With TM, we obtain for Ti2As (space group Pnma) a density of states N(E) averaged over approximately E_F ± 0.4 eV of 0.827 states/eV per atom.
With r2SCAN+SOC, we obtain for RhLa2Si3 (space group P6/mmm) a density of states N(E) averaged over approximately E_F ± 0.4 eV of 0.430 states/eV per atom.
Calculations on Pd6BaSi4 (space group P-6m2) with DFT-r2SCAN yield a density of states N(E) averaged over approximately E_F ± 0.4 eV of 0.387 states/eV per atom.
Calculations on Al6Ti12CN5 (space group P-31m) with r2SCAN+rVV10 yield a density of states N(E) averaged over approximately E_F ± 0.4 eV of 0.428 states/eV per atom.
With HSE12s, we obtain for a neutral Ga vacancy (site 1 of 4) in MgIn2Ga9 (space group P4/mmm) (24-atom cell) a density of states N(E) averaged over approximately E_F ± 0.4 eV of 0.350 states/eV per atom.
With DFT-HSE06, we obtain for Cu substituting for Au in Au2In3Sb (space group P-4m2) (1 in 8) a density of states N(E) averaged over approximately E_F ± 0.4 eV of 0.321 states/eV per atom.
With optB88-vdW, we obtain for TaCs2Br2Cl2I2 (space group Fmmm) (remark: doubtful: a missing or small moment may come from starting with too little spin, or none) a density of states N(E) averaged over approximately E_F ± 0.4 eV of 0.771 states/eV per atom.
With DFT-HSE06, we obtain for a neutral missing C atom (Va_C) (next to 6 Nb) in VNbCSn (space group P-3m1) (simulation box of 32 atoms) a density of states N(E) averaged over approximately E_F ± 0.4 eV of 0.432 states/eV per atom.